Simulation summary

Formula, Space group, Case, Method, Remark, Result
monoclinic zirconium oxide, -, "(La_Zr + Cl_O) complex, ground-state configuration in each charge state", DD-r²SCAN, "the supercell may bias an open shell's anisotropy; unreliable, as a carrier is only weakly bound; not checked against measurements", "lowest principal value of the elastic dipole (positive if it expands the crystal) (charge -1, Fermi level at the valence band top) 13.9 eV; middle principal value of the elastic dipole (positive if it expands the crystal) (charge -1, Fermi level at the valence band top) 28.1 eV; highest principal value of the elastic dipole (positive if it expands the crystal) (charge -1, Fermi level at the valence band top) 37.9 eV"
gaseous FeI2(CO)3, -, name: tricarbonyldiiodoiron, binary-encounter-Bethe (BEB) theory on G0W0 levels//ωB97X-D3(BJ), not checked against measurements; a ground state's spin is unsure, total electron-impact ionization cross section at 70 eV 22.5 Å²; total electron-impact ionization cross section at 100 eV 22.0 Å²; total electron-impact ionization cross section at 200 eV 17.9 Å²; total electron-impact ionization cross section at 500 eV 10.8 Å²; total electron-impact ionization cross section at 1000 eV 6.67 Å²
zinc blende gallium(III) phosphide, -, "point defect Cr_Ga, charge -2, spin 5/2, about Td symmetry, nucleus: Ga with 4 P at 2.36 to 2.37 Å, 5.44 Å from the atom with the most spin, mean of 6 alike", PBEsol on HSE06 geometries, -, net spin on the atom (in its Voronoi cell) 0.002 electrons
alpha-quartz GeO2, P3121, "Hf on Ge's site next to N on O's site, in its lowest form at each charge", DFT-HSE06, the pair may not be bound; the supercell may bias an open shell's anisotropy; not checked against measurements, transition level above the valence band top at a hydrostatic volume change of -1.5% (+1/0) 2.164 eV; transition level above the valence band top at a hydrostatic volume change of +1.5% (+1/0) 2.103 eV; transition level above the valence band top at -2% biaxial strain in the (001) plane (+1/0) 2.177 eV; transition level above the valence band top at +2% biaxial strain in the (001) plane (+1/0) 2.067 eV; transition level above the valence band top at -1% strain under uniaxial stress along [100] in the most favourable orientation (+1/0) 2.168 eV; transition level above the valence band top at +1% strain under uniaxial stress along [100] in the most favourable orientation (+1/0) 2.152 eV
clean Pt(111), -, "ordered monolayer of the phosphonic acid C7H9O3P (R-PO(OH)2 → RPO3H* + ½ H2, R = benzyl), grafting density 4.28 molecules/nm², 2 per simulation cell", r²SCAN+rVV10 on rev-vdW-DF2 geometries, not checked against measurements, "reaction energy per molecule (from the uncoated surface and the gas, negative if favourable) -1.33 eV; work function of the uncoated surface 5.84 eV"
GaAl3P4, P-43m, "point defect Sb_Ga, alloy with an ordered atomic arrangement", DFT-r2SCAN, -, Bader charge of the Sb atom (defect charge +2) 0.88 e; Bader charge of the Sb atom (defect charge +1) 0.81 e; Bader charge of the Sb atom (defect charge 0) 0.75 e
β-Si3N4(10-10) with surface densities of 4.5 nm⁻² for NH2 and 4.5 nm⁻² for NH, -, "band of the symmetric N-H stretch of weakly hydrogen-bonded NH2 bonded to Si (one mode per cell) at the reacting site after the step N-H* + Hf(NMe2)4 → N-Hf(NMe2)3* + HNMe2, 1.3 nm² per periodic cell", r²SCAN+rVV10, such values missed their lab check in r2SCAN+rVV10; the product may have lower forms; rough for a hydrogen-bonded group, anharmonic wavenumber (Morse estimate) 3279 cm-1
Ta4N5, I4/m, La migration by the interstitial mechanism, DFT-r2SCAN, -, Bader charge of La (in the lowest state) 1.64 e; magnetic moment of La (in the lowest state) 0 μB; relaxation volume (in the lowest state) 23.4 Å³; shortest La-N distance (in the lowest state) 2.33 Å
a-In–Ga–Zn–O with cation ratio In:Ga:Zn = 4:1:1, -, "O atom (neighbours In at 2.06 Å (which has 5 O), Zn at 2.13 Å (5 O), In at 2.15 Å (6 O), In at 2.29 Å (7 O)), quenched, defect-free, sample ID 7, 1 eV broadening applied, energy calibrant: measured ZnO peak", LAK with a full core hole on r²SCAN geometries, such values missed their lab check; a learned potential made the glass, onset of the O K-edge absorption (where the cross-section reaches 0.25 Mb) 531.35 eV; centroid of the O K-edge absorption (over 528 to 548 eV) 538.51 eV; peak energy of the O K-edge absorption (1st of 2 peaks) 533.7 eV; peak energy of the O K-edge absorption (2nd of 2 peaks) 538.4 eV
wet-etch step in which aqueous OH⁻ breaks the Si-H bond of SiGe (modeled as the cluster SiH(GeH3)(OH)-H), -, "3 additional explicit water molecules, 1 M etchant, associative mechanism", LC-ωPBE-D3(BJ)/SMD//B3LYP-D4, this method missed its lab check, Gibbs energy of the product complex relative to the separated reactants (25 °C) -79.1 kJ/mol
hydroxyl-covered monoclinic HfO2(-111) with OH densities of 2.3 nm⁻² (terminal) and 2.3 nm⁻² (bridging), -, "O atom (in C6H15O3Ti; bonded to C and Ti) of the adsorbed product of the step O-Ti(OiPr)3* + H2O → O-Ti(OH)(OiPr)2* + iPrOH (earlier: Ti(OiPr)4 binds at O-H and loses OiPr as iPrOH), surface coverage 0.76 nm⁻²", r²SCAN on r²SCAN+rVV10 geometries, the product may have lower forms, "Bader charge of O (ground state) -1.16 e; Bader charge of O (with the core hole, counting its charge) -0.70 e; adsorbate's gain of Bader electrons with the core hole (which overstates the charge transfer) 0.28"
regular Si-O bond near the interface of SiO2 on Si0.5Ge0.5(001) strained to Si, -, "0.6 Å into the Si0.5Ge0.5 from interface 1, total charge 0, reaction: Si-O + NH3 → Si-NH2 + H-O", r²SCAN+rVV10, "one path at one site in one model; the bonds that change differ from those named; more than one step, with one saddle converged; not checked against measurements", forward barrier 1.77 eV; reverse barrier 0.26 eV
"hydroxylated α-cristobalite SiO2(101) (single silanols, 4.9 OH/nm²)", -, "C atom (in C4H13N2Zr; bonded to 3 H and N; C-N 1.44 Å) of the adsorbed product of the step O-Zr(NMe2)3* → O-ZrH(NMe2)2* + MeN=CH2 (earlier: Zr(NMe2)4 binds at O-H and loses NMe2 as HNMe2), surface coverage 0.61 nm⁻²", PBEsol ΔSCF on r²SCAN+rVV10 geometries, not checked against measurements; the product may have lower forms, "core-level C 1s binding-energy shift (relative to C bonded to 3 H and N in gaseous Zr(NMe2)4, a mean over 8 such atoms) 0.54 eV"
zinc blende aluminium phosphide, F-43m, "point defect Au_i, using elemental reference phases for the atomic chemical potentials", DFT-HSE06, a lower state may be missing; not checked against measurements, formation energy with Fermi level in mid gap 2.30 eV; most stable charge with Fermi level in mid gap 1 e; formation energy with Fermi level at valence band top (charge +1) 1.16 eV; formation energy with Fermi level at valence band top (charge 0) 3.23 eV; formation energy with Fermi level at valence band top (charge -1) 5.39 eV
amorphous In-Zn oxide (In:Zn = 5:1), -, "In atom (neighbours O at 2.02, 2.19, 2.28, 2.30 and 2.64 Å; H at 1.83 Å; nearest metal In at 3.17 Å; 1.83 Å from the defect) at interstitial H (charge -1; as H on metal; nearest metals In at 1.8 Å, In at 2.3 Å, In at 2.4 Å, In at 3.6 Å and In at 3.7 Å)", HSE06 on r²SCAN geometries, "such values missed their lab check, which had only other elements; a learned potential made the glass; usually not the lowest form at this charge; includes a lasting rearrangement of the glass", quadrupole coupling C_Q of ¹¹⁵In 340 MHz; field-gradient asymmetry η 0.82
α-germanium, -, "(H_i + Bi_Ge) complex, at the experimental lattice parameters, charge state 0, C_3v symmetry", DFT-PBEsol, the cell may be too small, "bond length H-Ge (at the defect, 64-site cell, one k-point) 1.604 Å"
"transition state in the aqueous oxidation of the Ge-Ge bond of GeH2-Ge on an edge of a ten-atom cage cut from germanium and capped with H, as on a (100) face (a cluster model of germanium) by H2O2", -, "3 further explicit waters, etchant at 1 mol/L, one-step oxidation; at this point: 2 Ge-O bonds form, Ge-Ge breaks, O-O breaks and H transfer", ωB97M-V/SMD//B3LYP-D4, "probably too high, as this functional overestimates saddles with a long O-O bond", Ge-Ge Wiberg bond order (bond to the leaving group) 0.67; intrinsic atomic orbital charge on the central Ge 0.27 e; intrinsic atomic orbital charge on the leaving Ge 0.15 e; Ge-O Wiberg bond order (forming bond) 0.24
the reaction NH3* → NH2* + H* on Al/Co-terminated CoAl(110) precovered with 6.6 AlCl per nm², -, 0.91 nm² cell, harmonic transition-state theory on optB88-vdW//rev-vdW-DF2, the same calculation in rev-vdW-DF2 missed its lab check on clean surfaces' barriers, "log10 of the forward rate constant in s⁻¹ (200 °C) 2.3; log10 of the forward rate constant in s⁻¹ (300 °C) 4.0; log10 of the forward rate constant in s⁻¹ (400 °C) 5.2; log10 of the backward rate constant in s⁻¹ (300 °C, per site at unit coverages) 1.6"
"O-doped BAs (F-43m, 5.7×10²⁰ cm⁻³, 1.56% of As sites substituted)", -, "periodic array of neutral dopants, at the undoped r2SCAN lattice, site symmetry mm2", DFT-r2SCAN, "not checked against measurements; another form is close in energy, and other methods may prefer it", mean nearest-neighbor distance of O 2.124 Å; shortest nearest-neighbor distance of O 1.446 Å; longest nearest-neighbor distance of O 2.803 Å; displacement of O from the lattice site 0.67 Å; magnetic moment per dopant 1 μB; mean nearest-neighbor distance of the replaced atom in the undoped host 2.072 Å
wurtzite ZnO doped with 25% Ca on the cation sites, -, "(0001) epitaxial film, biaxial strain of -3%, alloy modelled by one Zn36Ca12O48 SQS, spatially uniform P reversal passing through hexagonal BN-like layers", r²SCAN+rVV10, -, volume per cation site (at the transition state) 25.21 Å³; c/a ratio (at the transition state) 1.666; calculated band gap (at the transition state) 1.7 eV
amorphous Ga-Zn-O with Ga:Zn = 2:1, -, "Zn atom (bonded to 4 O; 2.49 Å from the defect) at an O vacancy holding two H (charge 0; as two H on metals; the missing O was bonded to 2 Ga and 1 Zn; nearest metals Ga at 1.7 Å, Ga at 1.9 Å, Zn at 2.0 Å, Zn at 3.0 Å and Ga at 3.1 Å)", DFT-r2SCAN, such values missed their lab check; a learned potential made the glass, quadrupole coupling C_Q of ⁶⁷Zn 27.4 MHz; field-gradient asymmetry η 0.62
2H-aluminum nitride, -, "(H_i + Sc_Al) complex, spin-polarized, total moment 0 μB at charge state +1 and 1 μB at charge state 0, not the lowest-energy structure but a metastable one at charge state +1", DFT-r2SCAN, one charge is never the lowest (negative U); one vibration describes it poorly; such values missed their lab check, "Huang Rhys factor (charge +1, from the geometry of charge 0) 15; effective phonon energy (charge +1, along the +1/0 configuration coordinate) 218 meV; Huang Rhys factor (charge 0, from the geometry of charge +1) 28; effective phonon energy (charge 0, along the +1/0 configuration coordinate) 50 meV"
RuSi, Pm-3m, Ni migration by the interstitial mechanism, PBEsol on r²SCAN geometries, not checked against measurements, migration barrier (in all three dimensions) 0.37 eV; solution energy at the highest saddle (against bulk Ni) 5.94 eV
gas-phase formation of MoHI3 and SiI(CH3)3 from MoI4 and SiH(CH3)3 via ligand exchange, -, -, ωB97M-V//ωB97X-D3(BJ), not checked against measurements, "activation enthalpy at 298 K (from separated reactants, triplet path) 68.4 kJ/mol"